Calculated properties

Fr4SnTe4 (P-43n) | r²SCAN+rVV10 | volume per atom: 52.5 Å³ per atom